Relaxed structures from a DFT study of these cases:
- a 2-atom Fe cluster on Cu(111)
- a single Fe adatom on Cu(111)
- a 3-atom Fe cluster on Cu(111)
- a 4-atom Fe cluster on Cu(111)
- a 5-atom Fe cluster on Cu(111)
- a 6-atom Fe cluster on Cu(111)

They can include metastable forms and reference structures, such as a clean host or a free molecule. Learned potentials proposed many of the starting structures, and made any amorphous part.

A slab (Cu64Fe6, net moment 19.2 μB), relaxed in r2SCAN+rVV10 with the first 32 atoms held:
70
Lattice="10.0709 0 0 5.0354 8.7217 0 0 0 24.7" pbc="T T F"
Cu 1.259 0.727 2
Cu 3.777 0.727 2
Cu 6.294 0.727 2
Cu 8.812 0.727 2
Cu 2.518 2.907 2
Cu 5.035 2.907 2
Cu 7.553 2.907 2
Cu 10.071 2.907 2
Cu 3.777 5.088 2
Cu 6.294 5.088 2
Cu 8.812 5.088 2
Cu 11.33 5.088 2
Cu 5.035 7.268 2
Cu 7.553 7.268 2
Cu 10.071 7.268 2
Cu 12.589 7.268 2
Cu 2.518 1.454 4.056
Cu 5.035 1.454 4.056
Cu 7.553 1.454 4.056
Cu 10.071 1.454 4.056
Cu 3.777 3.634 4.056
Cu 6.294 3.634 4.056
Cu 8.812 3.634 4.056
Cu 11.33 3.634 4.056
Cu 5.035 5.814 4.056
Cu 7.553 5.814 4.056
Cu 10.071 5.814 4.056
Cu 12.589 5.814 4.056
Cu 6.294 7.995 4.056
Cu 8.812 7.995 4.056
Cu 11.33 7.995 4.056
Cu 13.848 7.995 4.056
Cu 2.52 0.003 6.11
Cu 5.03 0.018 6.099
Cu 1.268 2.175 6.08
Cu 3.784 2.173 6.098
Cu 6.296 2.178 6.116
Cu 8.805 2.173 6.077
Cu 2.526 4.358 6.068
Cu 5.038 4.358 6.109
Cu 7.551 4.354 6.097
Cu 10.064 4.366 6.07
Cu 3.775 6.541 6.094
Cu 6.297 6.538 6.101
Cu 8.809 6.539 6.084
Cu 11.325 6.556 6.068
Cu 5.038 8.719 6.095
Cu 12.582 8.717 6.097
Cu 8.804 0.678 8.127
Cu 2.566 2.906 8.123
Cu 10.077 2.91 8.058
Cu 8.779 5.064 8.146
Cu 11.336 5.111 8.051
Cu 5.04 7.254 8.135
Cu 7.535 7.274 8.146
Cu 10.06 7.332 8.102
Cu 1.239 0.71 8.172
Cu 3.752 0.731 8.2
Cu 6.307 0.727 8.184
Cu 5.04 2.909 8.155
Cu 7.537 2.897 8.173
Cu 3.797 5.094 8.157
Cu 6.295 5.09 8.158
Cu 12.611 7.263 8.154
Fe 8.996 2.134 10.072
Fe 1.321 2.286 10.142
Fe 8.911 6.505 10.114
Fe 11.233 6.522 10.123
Fe 10.088 4.352 10.226
Fe 12.467 4.434 10.156

A slab (Cu64Fe6, net moment 19 μB), relaxed in r2SCAN+rVV10 with the first 32 atoms held:
70
Lattice="10.0709 0 0 5.0354 8.7217 0 0 0 24.7" pbc="T T F"
Cu 1.259 0.727 2
Cu 3.777 0.727 2
Cu 6.294 0.727 2
Cu 8.812 0.727 2
Cu 2.518 2.907 2
Cu 5.035 2.907 2
Cu 7.553 2.907 2
Cu 10.071 2.907 2
Cu 3.777 5.088 2
Cu 6.294 5.088 2
Cu 8.812 5.088 2
Cu 11.33 5.088 2
Cu 5.035 7.268 2
Cu 7.553 7.268 2
Cu 10.071 7.268 2
Cu 12.589 7.268 2
Cu 2.518 1.454 4.056
Cu 5.035 1.454 4.056
Cu 7.553 1.454 4.056
Cu 10.071 1.454 4.056
Cu 3.777 3.634 4.056
Cu 6.294 3.634 4.056
Cu 8.812 3.634 4.056
Cu 11.33 3.634 4.056
Cu 5.035 5.814 4.056
Cu 7.553 5.814 4.056
Cu 10.071 5.814 4.056
Cu 12.589 5.814 4.056
Cu 6.294 7.995 4.056
Cu 8.812 7.995 4.056
Cu 11.33 7.995 4.056
Cu 13.848 7.995 4.056
Cu 10.086 4.37 6.036
Cu 5.027 0.002 6.091
Cu 10.066 -0.001 6.105
Cu 1.28 2.161 6.065
Cu 3.775 2.172 6.092
Cu 6.308 2.188 6.085
Cu 8.808 2.18 6.09
Cu 2.521 4.353 6.105
Cu 5.031 4.36 6.084
Cu 7.551 4.357 6.09
Cu 6.291 6.538 6.104
Cu 11.324 6.548 6.105
Cu 13.843 6.538 6.124
Cu 8.805 6.57 6.065
Cu 7.538 8.713 6.114
Cu 12.586 8.718 6.083
Cu 10.15 2.927 8.011
Cu 8.869 5.146 8.01
Cu 3.747 0.71 8.135
Cu 6.255 0.722 8.1
Cu 8.786 0.694 8.137
Cu 5.013 2.875 8.101
Cu 6.253 5.083 8.136
Cu 11.366 5.109 8.138
Cu 1.233 0.724 8.185
Cu 2.526 2.898 8.169
Cu 7.616 2.944 8.202
Cu 3.782 5.073 8.162
Cu 7.538 7.249 8.184
Cu 5.033 7.267 8.164
Cu 10.067 7.28 8.169
Cu 12.579 7.279 8.162
Fe 9.689 1.842 10.112
Fe 9.914 4.273 10.074
Fe 7.699 5.3 10.111
Fe 7.318 1.377 10.177
Fe 6.108 3.482 10.176
Fe 8.189 3.281 11.277

A slab (Cu64Fe6, net moment 19 μB), relaxed in r2SCAN+rVV10 with the first 32 atoms held:
70
Lattice="10.0709 0 0 5.0354 8.7217 0 0 0 24.7" pbc="T T F"
Cu 1.259 0.727 2
Cu 3.777 0.727 2
Cu 6.294 0.727 2
Cu 8.812 0.727 2
Cu 2.518 2.907 2
Cu 5.035 2.907 2
Cu 7.553 2.907 2
Cu 10.071 2.907 2
Cu 3.777 5.088 2
Cu 6.294 5.088 2
Cu 8.812 5.088 2
Cu 11.33 5.088 2
Cu 5.035 7.268 2
Cu 7.553 7.268 2
Cu 10.071 7.268 2
Cu 12.589 7.268 2
Cu 2.518 1.454 4.056
Cu 5.035 1.454 4.056
Cu 7.553 1.454 4.056
Cu 10.071 1.454 4.056
Cu 3.777 3.634 4.056
Cu 6.294 3.634 4.056
Cu 8.812 3.634 4.056
Cu 11.33 3.634 4.056
Cu 5.035 5.814 4.056
Cu 7.553 5.814 4.056
Cu 10.071 5.814 4.056
Cu 12.589 5.814 4.056
Cu 6.294 7.995 4.056
Cu 8.812 7.995 4.056
Cu 11.33 7.995 4.056
Cu 13.848 7.995 4.056
Cu 0.017 0.01 6.071
Cu 5.04 0.017 6.072
Cu 1.266 2.194 6.119
Cu 3.778 2.181 6.118
Cu 6.296 2.183 6.097
Cu 8.813 2.181 6.098
Cu 10.048 4.35 6.057
Cu 2.535 4.357 6.073
Cu 5.039 4.361 6.097
Cu 7.538 4.352 6.104
Cu 6.295 6.542 6.097
Cu 8.791 6.527 6.056
Cu 11.336 6.545 6.072
Cu 13.841 6.548 6.093
Cu 7.569 8.721 6.119
Cu 12.591 8.713 6.093
Cu 11.285 5.03 8.012
Cu 9.999 7.259 8.009
Cu 1.291 0.746 8.138
Cu 8.858 0.731 8.101
Cu 6.321 0.761 8.139
Cu 3.82 5.095 8.139
Cu 8.782 5.071 8.13
Cu 5.063 7.305 8.101
Cu 3.808 0.736 8.191
Cu 2.541 2.93 8.191
Cu 5.048 2.914 8.158
Cu 7.565 2.9 8.157
Cu 10.071 2.904 8.173
Cu 6.294 5.101 8.157
Cu 12.53 7.234 8.199
Cu 7.551 7.27 8.174
Fe 12.447 4.889 10.117
Fe 10.23 5.909 10.061
Fe 10.451 8.335 10.117
Fe 7.791 0.084 10.18
Fe 3.968 6.712 10.18
Fe 11.951 6.902 11.28

A slab (Cu64Fe6, net moment 18.2 μB), relaxed in RPBE with the first 32 atoms held:
70
Lattice="10.3891 0 0 5.1946 8.9972 0 0 0 25.4805" pbc="T T F"
Cu 1.299 0.75 2.063
Cu 3.896 0.75 2.063
Cu 6.493 0.75 2.063
Cu 9.091 0.75 2.063
Cu 2.598 2.999 2.063
Cu 5.194 2.999 2.063
Cu 7.792 2.999 2.063
Cu 10.389 2.999 2.063
Cu 3.896 5.249 2.063
Cu 6.493 5.249 2.063
Cu 9.091 5.249 2.063
Cu 11.688 5.249 2.063
Cu 5.194 7.498 2.063
Cu 7.792 7.498 2.063
Cu 10.389 7.498 2.063
Cu 12.987 7.498 2.063
Cu 2.598 1.5 4.184
Cu 5.194 1.5 4.184
Cu 7.792 1.5 4.184
Cu 10.389 1.5 4.184
Cu 3.896 3.749 4.184
Cu 6.493 3.749 4.184
Cu 9.091 3.749 4.184
Cu 11.688 3.749 4.184
Cu 5.194 5.998 4.184
Cu 7.792 5.998 4.184
Cu 10.389 5.998 4.184
Cu 12.987 5.998 4.184
Cu 6.493 8.248 4.184
Cu 9.091 8.248 4.184
Cu 11.688 8.248 4.184
Cu 14.286 8.248 4.184
Cu 2.607 4.499 6.248
Cu 5.195 0.004 6.277
Cu 3.904 2.245 6.259
Cu 9.085 2.246 6.278
Cu 11.671 2.242 6.262
Cu 6.49 2.256 6.288
Cu 5.198 4.497 6.279
Cu 7.801 4.504 6.299
Cu 10.383 4.495 6.261
Cu 9.094 6.745 6.289
Cu 6.489 6.757 6.314
Cu 11.69 6.759 6.256
Cu 14.281 6.751 6.292
Cu 7.799 8.996 6.28
Cu 12.988 8.996 6.288
Cu 15.577 8.99 6.276
Cu 2.589 2.973 8.289
Cu 11.702 5.249 8.286
Cu 1.3 0.678 8.352
Cu 3.916 0.751 8.406
Cu 6.498 0.763 8.369
Cu 9.085 0.75 8.408
Cu 5.194 2.998 8.427
Cu 7.779 2.998 8.392
Cu 10.329 3.025 8.386
Cu 6.501 5.245 8.394
Cu 3.948 5.264 8.38
Cu 9.091 5.266 8.438
Cu 5.171 7.501 8.44
Cu 7.811 7.492 8.421
Cu 10.388 7.537 8.386
Cu 12.969 7.518 8.429
Fe 2.497 1.592 10.422
Fe 10.602 1.573 10.386
Fe 3.633 3.745 10.425
Fe 12.989 5.896 10.442
Fe 10.661 6.013 10.372
Fe 11.658 3.783 10.483

A slab (Cu64Fe6, net moment 18.1 μB), relaxed in RPBE with the first 32 atoms held:
70
Lattice="10.3891 0 0 5.1946 8.9972 0 0 0 25.4805" pbc="T T F"
Cu 1.299 0.75 2.063
Cu 3.896 0.75 2.063
Cu 6.493 0.75 2.063
Cu 9.091 0.75 2.063
Cu 2.598 2.999 2.063
Cu 5.194 2.999 2.063
Cu 7.792 2.999 2.063
Cu 10.389 2.999 2.063
Cu 3.896 5.249 2.063
Cu 6.493 5.249 2.063
Cu 9.091 5.249 2.063
Cu 11.688 5.249 2.063
Cu 5.194 7.498 2.063
Cu 7.792 7.498 2.063
Cu 10.389 7.498 2.063
Cu 12.987 7.498 2.063
Cu 2.598 1.5 4.184
Cu 5.194 1.5 4.184
Cu 7.792 1.5 4.184
Cu 10.389 1.5 4.184
Cu 3.896 3.749 4.184
Cu 6.493 3.749 4.184
Cu 9.091 3.749 4.184
Cu 11.688 3.749 4.184
Cu 5.194 5.998 4.184
Cu 7.792 5.998 4.184
Cu 10.389 5.998 4.184
Cu 12.987 5.998 4.184
Cu 6.493 8.248 4.184
Cu 9.091 8.248 4.184
Cu 11.688 8.248 4.184
Cu 14.286 8.248 4.184
Cu 1.318 2.23 6.249
Cu 10.401 4.505 6.222
Cu 9.083 6.775 6.249
Cu 5.192 0.005 6.279
Cu 7.79 0.001 6.273
Cu 10.38 0.002 6.292
Cu 3.899 2.244 6.28
Cu 9.086 2.249 6.272
Cu 6.508 2.258 6.274
Cu 2.596 4.492 6.292
Cu 5.195 4.496 6.273
Cu 7.79 4.495 6.272
Cu 6.49 6.739 6.292
Cu 14.281 6.745 6.3
Cu 11.681 6.75 6.292
Cu 7.774 8.987 6.305
Cu 10.469 3.018 8.259
Cu 9.147 5.309 8.258
Cu 3.867 0.733 8.374
Cu 6.459 0.748 8.366
Cu 9.061 0.72 8.401
Cu 1.265 0.75 8.439
Cu 2.607 2.988 8.405
Cu 5.177 2.969 8.367
Cu 7.863 3.041 8.446
Cu 3.898 5.235 8.396
Cu 6.454 5.239 8.4
Cu 11.712 5.262 8.405
Cu 5.188 7.495 8.397
Cu 7.776 7.469 8.439
Cu 10.384 7.511 8.405
Cu 12.976 7.506 8.396
Fe 9.933 1.953 10.422
Fe 10.149 4.361 10.372
Fe 7.957 5.383 10.422
Fe 7.594 1.488 10.476
Fe 6.383 3.591 10.475
Fe 8.447 3.381 11.687
